- tetragonal CdPb5S3Se3 (P4/mmm): PBEsol isotropic shear modulus μ (Hill approximation) 28.80 GPa, VRH Young's modulus 73.75 GPa, C11 95.49 GPa, C12 56.97 GPa, C13 16.57 GPa, C33 132.4 GPa
- orthorhombic lead mercury telluride (PbHg3Te4) (Amm2): PET-OMat-S (machine-learned potential) isotropic shear modulus μ (Hill approximation) 6.05 GPa, VRH Young's modulus 16.96 GPa, Poisson's ratio νH in the Hill approximation 0.401, speed of sound (longitudinal, polycrystalline) 2.315 km s⁻¹, vt (polycrystal) 0.939 km s⁻¹, Debye temperature from elastic wave velocities 92.64 K
- monoclinic copper zinc fluoride (CuZnF5) (C2/m): SevenNet-0 (machine-learned potential) isotropic shear modulus μ (Hill approximation) 21.58 GPa, VRH Young's modulus 56.13 GPa, Poisson's ratio νH in the Hill approximation 0.300, speed of sound (longitudinal, polycrystalline) 4.239 km s⁻¹, vt (polycrystal) 2.265 km s⁻¹, Debye temperature from elastic wave velocities 323.5 K
- tetragonal intermetallic Fe3Pt2Ni3 (P-4m2): SevenNet-l3i5 (machine-learned potential) isotropic shear modulus μ (Hill approximation) 50.73 GPa, VRH Young's modulus 139.1 GPa, C11 213.0 GPa, C12 169.1 GPa, C13 152.2 GPa, C33 243.4 GPa
- triclinic magnesium copper indium selenide (Mg2CuInSe4) (P1), P1 atomic arrangement with 54% mixed pairs: MACE-MPA-0 (machine-learned potential) isotropic shear modulus μ (Hill approximation) 15.92 GPa, VRH Young's modulus 42.62 GPa, highest Γ-point phonon frequency of the simulation cell 294.4 cm⁻¹, total energy with respect to the Cm configuration with 46% unlike-atom pairs 16.78 meV/atom, Poisson's ratio νH in the Hill approximation 0.339, speed of sound (longitudinal, polycrystalline) 3.899 km s⁻¹
- tetragonal zinc lead selenide (Zn2PbSe4) (I-4): MACE-MPA-0 (machine-learned potential) isotropic shear modulus μ (Hill approximation) 14.74 GPa, VRH Young's modulus 38.29 GPa, C11 41.64 GPa, C12 27.87 GPa, C13 25.30 GPa, C33 45.46 GPa
- tetragonal intermetallic MgPd5Cu2 (I4/mmm): PET-MAD-S 1.6 (machine-learned potential) isotropic shear modulus μ (Hill approximation) 44.74 GPa, VRH Young's modulus 121.4 GPa, C11 191.6 GPa, C12 96.04 GPa, C13 134.3 GPa, C33 158.9 GPa
- rhombohedral Al2In2PSb3 (R3m): PET-OMAD-S (machine-learned potential) isotropic shear modulus μ (Hill approximation) 22.60 GPa, VRH Young's modulus 58.98 GPa, C11 83.51 GPa, C12 33.78 GPa, C13 30.61 GPa, C33 96.55 GPa
- orthorhombic CSiSn3 (Ima2): PET-OMAD-S (machine-learned potential) isotropic shear modulus μ (Hill approximation) 16.83 GPa, VRH Young's modulus 47.07 GPa, Poisson's ratio νH in the Hill approximation 0.398, speed of sound (longitudinal, polycrystalline) 3.909 km s⁻¹, vt (polycrystal) 1.607 km s⁻¹, Debye temperature from elastic wave velocities 198.9 K
- hexagonal intermetallic Ta2CoAl3 (P6_3/mmc): MACE-MPA-0 (machine-learned potential) isotropic shear modulus μ (Hill approximation) 102.4 GPa, VRH Young's modulus 259.8 GPa, C11 318.6 GPa, C12 117.0 GPa, C13 117.8 GPa, C33 338.7 GPa
- MgZn3STe3 (R3m): PET-OMat-S (machine-learned potential) isotropic shear modulus μ (Hill approximation) 19.24 GPa, VRH Young's modulus 50.17 GPa, C11 69.46 GPa, C12 29.43 GPa, C13 24.93 GPa, C33 86.98 GPa
- orthorhombic Li8O8SiSn (Amm2): MACE-MPA-0 (machine-learned potential) isotropic shear modulus μ (Hill approximation) 46.67 GPa, VRH Young's modulus 117.8 GPa, Poisson's ratio νH in the Hill approximation 0.262, speed of sound (longitudinal, polycrystalline) 6.992 km s⁻¹, vt (polycrystal) 3.970 km s⁻¹, Debye temperature from elastic wave velocities 604.1 K
- Mn2RuInN (P4/mmm): SevenNet-l3i5 (machine-learned potential) isotropic shear modulus μ (Hill approximation) 71.09 GPa, VRH Young's modulus 195.5 GPa, C11 500.3 GPa, C12 206.6 GPa, C13 179.0 GPa, C33 299.2 GPa
- orthorhombic barium thiosilicate (Ba2SiS4) (Ama2): SevenNet-0 (machine-learned potential) isotropic shear modulus μ (Hill approximation) 9.34 GPa, VRH Young's modulus 25.36 GPa, Poisson's ratio νH in the Hill approximation 0.358, speed of sound (longitudinal, polycrystalline) 3.461 km s⁻¹, vt (polycrystal) 1.629 km s⁻¹, Debye temperature from elastic wave velocities 177.6 K
- rhombohedral cesium iron fluoride (CsFeF6) (R-3m): SevenNet-0 (machine-learned potential) isotropic shear modulus μ (Hill approximation) 2.42 GPa, VRH Young's modulus 6.69 GPa, C11 13.20 GPa, C12 8.85 GPa, C13 3.62 GPa, C33 30.23 GPa
- Ag3Rh3Ir6Al4 (Cm): MACE-MPA-0 (machine-learned potential) isotropic shear modulus μ (Hill approximation) 65.98 GPa, VRH Young's modulus 177.9 GPa, Poisson's ratio νH in the Hill approximation 0.348, speed of sound (longitudinal, polycrystalline) 4.620 km s⁻¹, vt (polycrystal) 2.229 km s⁻¹, Debye temperature from elastic wave velocities 303.8 K
- tetragonal intermetallic Au5Zn3 (P4/mmm): MACE-MPA-0 (machine-learned potential) isotropic shear modulus μ (Hill approximation) 14.19 GPa, VRH Young's modulus 40.99 GPa, C11 121.2 GPa, C12 120.5 GPa, C13 121.9 GPa, C33 151.6 GPa
- trigonal cadmium mercury zinc selenide (Cd4HgZnSe6) (P3m1): SG4 isotropic shear modulus μ (Hill approximation) 14.75 GPa, VRH Young's modulus 40.45 GPa, C11 71.56 GPa, C12 44.03 GPa, C13 38.54 GPa
- monoclinic As2Ca3Lu3PS3 (Cm): PET-MAD-S 1.6 (machine-learned potential) isotropic shear modulus μ (Hill approximation) 49.05 GPa, VRH Young's modulus 118.8 GPa, Poisson's ratio νH in the Hill approximation 0.210, speed of sound (longitudinal, polycrystalline) 4.896 km s⁻¹, vt (polycrystal) 2.965 km s⁻¹, Debye temperature from elastic wave velocities 343.7 K
- tetragonal intermetallic Ta3Hf4 (I4/mmm): MACE-MPA-0 (machine-learned potential) isotropic shear modulus μ (Hill approximation) 29.79 GPa, VRH Young's modulus 82.84 GPa, C11 151.5 GPa, C12 136.0 GPa, C13 106.9 GPa, C33 143.2 GPa
- orthorhombic intermetallic TiCuAl (Imma): MACE-MPA-0 (machine-learned potential) isotropic shear modulus μ (Hill approximation) 70.41 GPa, VRH Young's modulus 176.9 GPa, Poisson's ratio νH in the Hill approximation 0.256, speed of sound (longitudinal, polycrystalline) 6.428 km s⁻¹, vt (polycrystal) 3.680 km s⁻¹, Debye temperature from elastic wave velocities 496.5 K
- Pt5Sn2 (P4/mmm): MACE-MPA-0 (machine-learned potential) isotropic shear modulus μ (Hill approximation) 46.02 GPa, VRH Young's modulus 125.8 GPa, C11 208.4 GPa, C12 143.4 GPa, C13 134.1 GPa, C33 187.3 GPa
- rhombohedral Hg2Mn2STe3 (R3m): SevenNet-l3i5 (machine-learned potential) (remark: not the ground state) isotropic shear modulus μ (Hill approximation) 11.62 GPa, VRH Young's modulus 31.68 GPa, C11 53.02 GPa, C12 29.43 GPa, C13 28.74 GPa, C33 70.61 GPa
- rhombohedral Ge5STe4 (R-3m): MACE-MPA-0 (machine-learned potential) isotropic shear modulus μ (Hill approximation) 31.40 GPa, VRH Young's modulus 78.31 GPa, C11 91.50 GPa, C12 26.52 GPa, C13 39.13 GPa, C33 72.09 GPa